DFT results

| Compound | Space group | Case | Method | Result |
|---|---|---|---|---|
| gaseous SiMe2F2 | - | name: difluorodimethylsilane | ωB97X-D3(BJ) | Hirshfeld atomic charge of Si 0.51 e; Hirshfeld charge on each CH3 ligand -0.06 e; q<sub>Hirshfeld</sub> per F atom -0.20 e |
| monoclinic HfO<sub>2</sub> | P2<sub>1</sub>/c | interstitial hydrogen, in the q = -1 charge state | HSE | smallest eigenvalue of the on-site force-constant matrix of H 3.2 eV/Å²; on-site IFC of H (intermediate axis) 7.3 eV/Å²; maximum principal value of the onsite force-constant tensor Φ<sub>ii</sub> of the hydrogen atom 8.5 eV/Å² |